First-principles data

gaseous GaMe2(NSi2H6) (name: (disilylamido)dimethylgallium) was studied in B2GP-PLYP-D3(BJ)//ωB97X-D3(BJ), where its ionization energy without geometry relaxation equals 9.38 eV.

gaseous Mg(NEtMe)(OH) (name: (ethylmethylamido)(hydroxo)magnesium) was studied in CCSD(T)//ωB97X-D3(BJ) (remark: not checked against measurements), where its ionization energy without geometry relaxation equals 7.55 eV, its adiabatic ionisation potential (AIP) equals 7.31 eV, its AEA equals 0.33 eV and its vertical detachment energy (VDE) of the anion equals 0.97 eV.

Within ωB97M-V//ωB97X-D3(BJ), gaseous Te(NMe2)(OH) (name: (dimethylamido)(hydroxo)tellurium) (remark: not checked against measurements) is found to have an ionization energy without geometry relaxation of 8.19 eV, an adiabatic ionisation potential (AIP) of 7.55 eV, an AEA of 0.64 eV and a vertical detachment energy (VDE) of the anion of 2.11 eV.

gaseous RuF3 (name: ruthenium trifluoride) was studied in PBE0-D3(BJ)//ωB97X-D3(BJ) (remark: not checked against measurements), where its ionization energy without geometry relaxation equals 10.87 eV, its vertical first electron affinity equals 2.38 eV, its AEA equals 2.79 eV and its vertical detachment energy (VDE) of the anion equals 3.74 eV.

Within ωB97M-V//ωB97X-D3(BJ), gaseous SiMe2(OEt) (name: ethoxodimethylsilicon) (remark: not checked against measurements) is found to have an ionization energy without geometry relaxation of 7.00 eV, an adiabatic ionisation potential (AIP) of 5.75 eV, a vertical first electron affinity of 0.36 eV, an AEA of 1.04 eV and a vertical detachment energy (VDE) of the anion of 1.66 eV.

gaseous Sc(NH2) (name: amidoscandium) was studied in B2GP-PLYP-D3(BJ)//ωB97X-D3(BJ) (remark: not checked against measurements; spin-contaminated; not a one-electron transition, so may not be a spectrum's first strong band), where its ionization energy without geometry relaxation equals 6.18 eV.

gaseous RhOCl2 (name: dichlorooxorhodium) was studied in ωB97M-V//ωB97X-D3(BJ) (remark: not checked against measurements), where its ionization energy without geometry relaxation equals 10.72 eV, its vertical first electron affinity equals 3.06 eV, its AEA equals 3.62 eV and its vertical detachment energy (VDE) of the anion equals 4.30 eV.

Within PBE0-D3(BJ)//ωB97X-D3(BJ), gaseous BH(NMe2) (name: (dimethylamido)hydridoboron) (remark: not checked against measurements) is found to have an ionization energy without geometry relaxation of 7.65 eV and an adiabatic ionisation potential (AIP) of 6.49 eV.

gaseous AlMe(NHtBu) (name: (tert-butylamido)(methyl)aluminium) was studied in r2SCAN-D4//ωB97X-D3(BJ) (remark: not checked against measurements), where its ionization energy without geometry relaxation equals 7.09 eV, its adiabatic ionisation potential (AIP) equals 5.93 eV, its vertical first electron affinity equals 0.48 eV, its AEA equals 0.82 eV and its vertical detachment energy (VDE) of the anion equals 1.07 eV.

Within PBE0-D3(BJ)//ωB97X-D3(BJ), gaseous RhH(PF3)3 (name: hydridotris(trifluorophosphine)rhodium) (remark: not checked against measurements) is found to have an ionization energy without geometry relaxation of 8.79 eV, an adiabatic ionisation potential (AIP) of 8.30 eV, a vertical first electron affinity of 1.08 eV, an AEA of 1.98 eV and a vertical detachment energy (VDE) of the anion of 3.08 eV.

Within CCSD(T)//ωB97X-D3(BJ), gaseous TeO2Cl2 (name: dichlorodioxotellurium) (remark: not checked against measurements) is found to have an ionization energy without geometry relaxation of 11.83 eV, an adiabatic ionisation potential (AIP) of 11.20 eV, a vertical first electron affinity of 2.04 eV and a vertical detachment energy (VDE) of the anion of 5.42 eV.

gaseous Ta(OEt)3 (name: triethoxotantalum) was studied in r2SCAN-D4//ωB97X-D3(BJ) (remark: not checked against measurements), where its ionization energy without geometry relaxation equals 5.44 eV and its adiabatic ionisation potential (AIP) equals 5.32 eV.

Within ωB97M-V//ωB97X-D3(BJ), gaseous AlCl3(NCMe) (name: (acetonitrile)trichloroaluminium) (remark: not checked against measurements) is found to have an ionization energy without geometry relaxation of 10.57 eV, an adiabatic ionisation potential (AIP) of 9.88 eV, a vertical first electron affinity of 0.02 eV, an AEA of 1.23 eV and a vertical detachment energy (VDE) of the anion of 2.92 eV.

Within r2SCAN-D4//ωB97X-D3(BJ), gaseous SiBr(OMe)2 (name: bromodimethoxosilicon) (remark: not checked against measurements) is found to have an ionization energy without geometry relaxation of 8.04 eV, an adiabatic ionisation potential (AIP) of 6.76 eV, a vertical first electron affinity of 0.93 eV, an AEA of 1.97 eV and a vertical detachment energy (VDE) of the anion of 2.86 eV.

gaseous TeHPh (name: hydrido(phenyl)tellurium) was studied in B2GP-PLYP-D3(BJ)//ωB97X-D3(BJ) (remark: not checked against measurements), where its ionization energy without geometry relaxation equals 8.23 eV and its adiabatic ionisation potential (AIP) equals 7.84 eV.

Within ωB97M-V//ωB97X-D3(BJ), gaseous CdI (name: cadmium monoiodide) (remark: not checked against measurements) is found to have an ionization energy without geometry relaxation of 8.05 eV, an adiabatic ionisation potential (AIP) of 8.04 eV and an AEA of 2.40 eV.